DFT results

[MACE-MPA-0 (machine-learned potential)] Sc5RhPd4 intermetallic [P4/mmm]: E_form = -0.93 eV atom⁻¹